Computed values

free-standing (100)-cut membrane of rutile-structured TiO2 (P42/mnm) comprising 3 cationic layers, before adsorption; PBEsol on r2SCAN+rVV10 geometries (remark: not checked against measurements; these methods wrongly put other TiO2 phases below rutile); energy above the bulk P42/mnm rutile phase: 520.6 meV per cation
surface step Al(C2H5)2* + IrF6* → Al(C2H5)2F* + IrF5* on the Al/Ir-terminated (110) face of IrAl; RPBE//rev-vdW-DF2 (remark: this method puts whole depositions too far uphill; the surface itself rearranges); reaction energy with each species adsorbed separately: -3.11 eV
monoclinic HfO2 in P21/c, C on O's site, charge +4, at a 3-fold site of O, C1 symmetry; PBEsol at r2SCAN's lattice; average C–O bond length over 2 bonds to the defect C: 1.318 Å
OH/H-terminated Ge(100)-(2×1), one of each per dimer, with all OH groups on the same side of the dimer row, reaction O-H* + GaMe3 → O-GaMe2* + CH4 (first ligand exchange), A = 1.28 nm² per surface cell; transition-state theory on r2SCAN+rVV10 (remark: this method missed its lab check on barriers); log10 of the reaction rate per free site in s⁻¹ from the gas at 1 Torr and 200 °C: 0.8; log10 of the reaction rate per free site in s⁻¹ from the gas at 1 Torr and 300 °C: 0.7; log10 of the reaction rate per free site in s⁻¹ from the gas at 1 Torr and 400 °C: 0.6; log10 k (s⁻¹) for barrier crossing from the adsorbed state, 100 °C: 0.7; log10 k (s⁻¹) for barrier crossing from the adsorbed state, 200 °C: 3.2; log10 k (s⁻¹) for barrier crossing from the adsorbed state, 300 °C: 4.9